With GGA-PBEsol, we obtain for trigonal TaMoCN (space group P31m, trigonal) (remark: without LO-TO splitting) a top optical phonon of 777 cm-1.